{"compound": "Ir", "space_group": "Fm-3m", "system": "solute Co on the (111) surface, unreconstructed, with the B step (close-packed, with a triangular microfacet), on the vicinal (332) surface with terraces 12.5 Å wide, one Co per 8.1 Å of step, with Co attached to the step as an adatom", "method": "GGA-PBEsol", "height above the unrelaxed step edge [Å]": -0.25, "offset from the unrelaxed step edge towards the lower terrace [Å]": 2.11, "shortest Co-Ir distance [Å]": 2.41}